Simulation summary

With PBEsol + non-self-consistent spin-orbit coupling on rescaled r2SCAN geometries, we obtain for a free-standing [21̄1̄0] nanowire (d = 1.18 nm) of Pt₂Al₃ in P3̄m1 (29 atoms per unit cell, composition Al₁₇Pt₁₂, T = 300 K, transport along the wire axis) (remark: not checked against measurements; partly reconstructed from the ideal cut) a conductance in the ballistic limit of 5.30 G₀, a ballistic conductance per unit area of 0.375 ×10¹⁵ S/m², an area-normalized ballistic conductance relative to bulk of 0.785 and a (σ/τ)/(σ/τ)_bulk at equal constant τ of 0.391.
With RPBE on rescaled r2SCAN geometries, we obtain for a free-standing [100] nanowire (d = 0.47 nm) of dinickel silicide in Pnma (8 atoms per unit cell, composition Ni₅Si₃, T = 300 K, transport along the wire axis) (remark: not checked against measurements; functionals differ widely on its moments) a ballistic conductance at -0.2 eV relative to the Fermi level of 2.14 G₀, a ballistic conductance at -0.1 eV relative to the Fermi level of 1.72 G₀, a ballistic conductance at +0.1 eV relative to the Fermi level of 1.71 G₀ and a ballistic conductance at +0.2 eV relative to the Fermi level of 1.88 G₀.
Calculations on a free-standing [111] nanowire (d = 2.15 nm) of scandium trialuminide in Pm3̄m (151 atoms per unit cell, composition Al₁₁₃Sc₃₈, T = 300 K, transport along the wire axis) with RPBE on rescaled r2SCAN geometries (remark: not checked against measurements; the k-mesh may miscount a channel) yield a ballistic conductance at -0.2 eV relative to the Fermi level of 8.90 G₀, a ballistic conductance at -0.1 eV relative to the Fermi level of 8.57 G₀, a ballistic conductance at +0.1 eV relative to the Fermi level of 8.76 G₀ and a ballistic conductance at +0.2 eV relative to the Fermi level of 7.86 G₀.
Calculations on a free-standing 1.21 nm diameter [110] nanowire of OsAl in Pm-3m (36 atoms per repeat, as Al18Os18, 300 K, current along the wire) with DFT (r2SCAN) (remark: not checked against measurements; magnetic here, unlike the bulk, perhaps spuriously; functionals differ widely on its moments) yield a conductance in the ballistic limit of 4.64 G₀, a ballistic conductance per unit area of 0.314 ×10¹⁵ S/m², an area-normalized ballistic conductance relative to bulk of 0.231, a (σ/τ)/(σ/τ)_bulk at equal constant τ of 0.0886 and a ratio of majority-spin to total ballistic conductance of 39 %.
With RPBE on rescaled r2SCAN geometries, we obtain for a free-standing [21̄1̄0] nanowire (d = 0.49 nm) of Pd₂Al₃ in P3̄m1 (5 atoms per unit cell, composition Al₃Pd₂, T = 300 K, transport along the wire axis) (remark: not checked against measurements; partly reconstructed from the ideal cut) a ballistic conductance at -0.2 eV relative to the Fermi level of 2.95 G₀, a ballistic conductance at -0.1 eV relative to the Fermi level of 3.00 G₀, a ballistic conductance at +0.1 eV relative to the Fermi level of 2.99 G₀ and a ballistic conductance at +0.2 eV relative to the Fermi level of 2.79 G₀.
With PBEsol on rescaled r2SCAN geometries, we obtain for a free-standing [100] nanowire (d = 0.83 nm) of zirconium disilicide in Cmcm (12 atoms per unit cell, composition Zr₄Si₈, T = 300 K, transport along the wire axis) (remark: not checked against measurements; partly reconstructed from the ideal cut) a conductance in the ballistic limit of 2.17 G₀, a ballistic conductance per unit area of 0.314 ×10¹⁵ S/m², an area-normalized ballistic conductance relative to bulk of 0.924 and a (σ/τ)/(σ/τ)_bulk at equal constant τ of 0.486.
With RPBE on rescaled r2SCAN geometries, we obtain for a free-standing [110] nanowire (d = 0.42 nm) of tantalum carbide in Fm3̄m (4 atoms per unit cell, composition Ta₂C₂, T = 300 K, transport along the wire axis) (remark: not checked against measurements; very sensitive to the Fermi level) a ballistic conductance at -0.2 eV relative to the Fermi level of 2.04 G₀, a ballistic conductance at -0.1 eV relative to the Fermi level of 1.21 G₀, a ballistic conductance at +0.1 eV relative to the Fermi level of 0.980 G₀ and a ballistic conductance at +0.2 eV relative to the Fermi level of 0.995 G₀.
With RPBE on rescaled PBEsol geometries, we obtain for a free-standing [110] nanowire (d = 0.87 nm) of nickel in Fm3̄m (14 atoms per unit cell, T = 300 K, transport along the wire axis) (remark: not checked against measurements) a conductance in the ballistic limit of 12.8 G₀, a ballistic conductance per unit area of 1.59 ×10¹⁵ S/m², an area-normalized ballistic conductance relative to bulk of 0.913, a (σ/τ)/(σ/τ)_bulk at equal constant τ of 0.939 and a ratio of majority-spin to total ballistic conductance of 34 %.
Calculations on a free-standing [21̄1̄0] nanowire (d = 1.16 nm) of Cu₂Al₃ in P3̄m1 (30 atoms per unit cell, composition Al₁₈Cu₁₂, T = 300 K, transport along the wire axis) with DFT (r2SCAN) (remark: not checked against measurements; magnetic here, unlike the bulk, perhaps spuriously; functionals differ widely on its moments; another spin state competes) yield a ballistic conductance at -0.2 eV relative to the Fermi level of 8.66 G₀, a ballistic conductance at -0.1 eV relative to the Fermi level of 7.78 G₀, a ballistic conductance at +0.1 eV relative to the Fermi level of 8.65 G₀ and a ballistic conductance at +0.2 eV relative to the Fermi level of 8.60 G₀.
Calculations on a free-standing [110] nanowire (d = 0.92 nm) of triniobium aluminide in Pm3̄n (28 atoms per unit cell, composition Al₇Nb₂₁, T = 300 K, transport along the wire axis) with PBEsol + non-self-consistent spin-orbit coupling on rescaled r2SCAN geometries (remark: not checked against measurements; functionals differ widely on its moments; run without spin, though it may be magnetic) yield a ballistic conductance at -0.2 eV relative to the Fermi level of 1.85 G₀, a ballistic conductance at -0.1 eV relative to the Fermi level of 1.40 G₀, a ballistic conductance at +0.1 eV relative to the Fermi level of 0.696 G₀ and a ballistic conductance at +0.2 eV relative to the Fermi level of 1.09 G₀.
With DFT (r2SCAN), we obtain for a free-standing [100] nanowire (d = 2.05 nm) of niobium in Im3̄m (60 atoms per unit cell, T = 300 K, transport along the wire axis) (remark: not checked against measurements; the k-mesh may miscount a channel) a ballistic conductance at -0.2 eV relative to the Fermi level of 59.8 G₀, a ballistic conductance at -0.1 eV relative to the Fermi level of 54.7 G₀, a ballistic conductance at +0.1 eV relative to the Fermi level of 48.4 G₀ and a ballistic conductance at +0.2 eV relative to the Fermi level of 52.3 G₀.
With DFT (r2SCAN), we obtain for a free-standing [001] nanowire (d = 0.59 nm) of ditungsten nitride in I4₁/amd (18 atoms per unit cell, composition W₁₂N₆, T = 300 K, transport along the wire axis) (remark: not checked against measurements; magnetic here, unlike the bulk, perhaps spuriously; functionals differ widely on its moments; another spin state competes; gapped, so only thermal carriers conduct and the value is very unsure) a conductance in the ballistic limit of 0.111 G₀, a ballistic conductance per unit area of 0.0311 ×10¹⁵ S/m², an area-normalized ballistic conductance relative to bulk of 0.0431 and a (σ/τ)/(σ/τ)_bulk at equal constant τ of 0.0189.
Calculations on a free-standing [100] nanowire (d = 0.81 nm) of osmium monosilicide in Pm3̄m (12 atoms per unit cell, composition Os₆Si₆, T = 300 K, transport along the wire axis) with RPBE on rescaled r2SCAN geometries (remark: not checked against measurements; functionals differ widely on its moments; its moments gain little, and may vanish with more k-points) yield a ballistic conductance at -0.2 eV relative to the Fermi level of 5.65 G₀, a ballistic conductance at -0.1 eV relative to the Fermi level of 5.55 G₀, a ballistic conductance at +0.1 eV relative to the Fermi level of 5.62 G₀ and a ballistic conductance at +0.2 eV relative to the Fermi level of 6.27 G₀.
Calculations on a free-standing [001] nanowire (d = 0.49 nm) of ditantalum silicide in I4/mcm (6 atoms per unit cell, composition Ta₄Si₂, T = 300 K, transport along the wire axis) with PBEsol on rescaled r2SCAN geometries (remark: not checked against measurements; gapped, so only thermal carriers conduct and the value is very unsure; run without spin, though it may be magnetic) yield a conductance in the ballistic limit of 0.731 G₀, a ballistic conductance per unit area of 0.300 ×10¹⁵ S/m², an area-normalized ballistic conductance relative to bulk of 0.599 and a (σ/τ)/(σ/τ)_bulk at equal constant τ of 0.295.
With RPBE on rescaled r2SCAN geometries, we obtain for a free-standing 0.81 nm diameter [100] nanowire of Al3Hf in I4/mmm (D022 structure, 12 atoms per repeat, as Al9Hf3, 300 K, current along the wire) (remark: not checked against measurements; functionals differ widely on its moments) a ballistic conductance at -0.2 eV relative to the Fermi level of 3.79 G₀, a ballistic conductance at -0.1 eV relative to the Fermi level of 4.33 G₀, a ballistic conductance at +0.1 eV relative to the Fermi level of 3.60 G₀ and a ballistic conductance at +0.2 eV relative to the Fermi level of 3.97 G₀.
Calculations on a free-standing [001] nanowire (d = 1.54 nm) of hafnium disilicide in Cmcm (42 atoms per unit cell, composition Hf₁₄Si₂₈, T = 300 K, transport along the wire axis) with RPBE on rescaled r2SCAN geometries (remark: not checked against measurements; partly reconstructed from the ideal cut) yield a conductance in the ballistic limit of 5.44 G₀, a ballistic conductance per unit area of 0.221 ×10¹⁵ S/m², an area-normalized ballistic conductance relative to bulk of 0.516 and a (σ/τ)/(σ/τ)_bulk at equal constant τ of 0.276.
With DFT (r2SCAN), we obtain for a free-standing [001] nanowire (d = 0.82 nm) of titanium monosilicide in Pnma (18 atoms per unit cell, composition Ti₉Si₉, T = 300 K, transport along the wire axis) (remark: not checked against measurements; magnetic here, unlike the bulk, perhaps spuriously; another spin state competes; another spin state is nearly tied, and may conduct very differently; very sensitive to the Fermi level; a lower magnetic state may have been missed) a ballistic conductance at -0.2 eV relative to the Fermi level of 1.83 G₀, a ballistic conductance at -0.1 eV relative to the Fermi level of 2.42 G₀ and a ballistic conductance at +0.2 eV relative to the Fermi level of 2.36 G₀.
With PBEsol on rescaled r2SCAN geometries, we obtain for a free-standing 0.59 nm diameter [100] nanowire of AuAl2 in Fm-3m (9 atoms per repeat, as Al6Au3, 300 K, current along the wire) (remark: not checked against measurements; partly reconstructed from the ideal cut; run without spin, though it may be magnetic) a conductance in the ballistic limit of 2.91 G₀, a ballistic conductance per unit area of 0.836 ×10¹⁵ S/m², an area-normalized ballistic conductance relative to bulk of 1.13 and a (σ/τ)/(σ/τ)_bulk at equal constant τ of 0.474.
Calculations on a free-standing [100] nanowire (d = 1.71 nm) of niobium phosphide in I4₁md (48 atoms per unit cell, composition Nb₂₄P₂₄, T = 300 K, transport along the wire axis) with DFT (r2SCAN) (remark: not checked against measurements; magnetic here, unlike the bulk, perhaps spuriously) yield a conductance in the ballistic limit of 6.14 G₀, a ballistic conductance per unit area of 0.206 ×10¹⁵ S/m², an area-normalized ballistic conductance relative to bulk of 3.42, a (σ/τ)/(σ/τ)_bulk at equal constant τ of 1.19 and a ratio of majority-spin to total ballistic conductance of 52 %.
With DFT (r2SCAN), we obtain for a free-standing [100] nanowire (d = 2.05 nm) of tantalum phosphide in I4₁md (70 atoms per unit cell, composition Ta₃₅P₃₅, T = 300 K, transport along the wire axis) (remark: not checked against measurements; partly reconstructed from the ideal cut; magnetic here, unlike the bulk, perhaps spuriously; another spin state competes; the k-mesh may miscount a channel) a ballistic conductance at -0.2 eV relative to the Fermi level of 8.21 G₀, a ballistic conductance at -0.1 eV relative to the Fermi level of 7.61 G₀, a ballistic conductance at +0.1 eV relative to the Fermi level of 8.72 G₀ and a ballistic conductance at +0.2 eV relative to the Fermi level of 8.80 G₀.
With RPBE on rescaled r2SCAN geometries, we obtain for a free-standing [110] nanowire (d = 1.71 nm) of titanium aluminide in P4/mmm (indices of the four-atom cell, 40 atoms per repeat (Al₂₀Ti₂₀), 300 K, axial current) (remark: not checked against measurements) a conductance in the ballistic limit of 14.8 G₀, a ballistic conductance per unit area of 0.490 ×10¹⁵ S/m², an area-normalized ballistic conductance relative to bulk of 0.582, a (σ/τ)/(σ/τ)_bulk at equal constant τ of 0.330 and a ratio of majority-spin to total ballistic conductance of 46 %.